Calculated properties

Within r2SCAN+D3(BJ), triclinic C16H10HgN4O2 (P-1, #2) (under 1 GPa) is found to have an average electron effective mass of 0.84 m₀.

monoclinic Cd3SSe3Sn2Te (Cm, #8) (at the lattice parameters of Cd3Zn2Se3TeS) was studied in BEEF-vdW, where its average electron effective mass equals 0.25 m₀.

hexagonal Al3B3Ga2N8 (P-6m2, #187) was studied in r2SCAN+D3(BJ), where its average electron effective mass equals 0.83 m₀.

CH7N7O4 (Pc) (+2.4% biaxial strain in the (001) plane) was studied in LDA (remark: doubtful), where its average electron effective mass equals 7.09 m₀.